According to HSE06, TlSnF3 (R3c) has a calculated lowest direct bandgap of 4.17 eV.
At the HSE06 level, Li16Zn8Al16Se37S2 (P1) shows a calculated lowest direct bandgap of 3.21 eV and a calculated E_gap with SO coupling of 3.16 eV.